Computed values

Calculations on a Nb dopant on a Zr site (Nb_Zr) in Zr₃GeO₈ in I4̄2m (site 2a at 0 0 0, in the growth that favours it most) with r²SCAN with HSE06 band edges yield an E_form (E_F at midgap) of 0.22 eV.
With r²SCAN with HSE06 band edges, we obtain for N on O's site in xenotime YPO4 in I41/amd (in the growth that favours it most) an E_form (E_F at midgap) of 1.30 eV.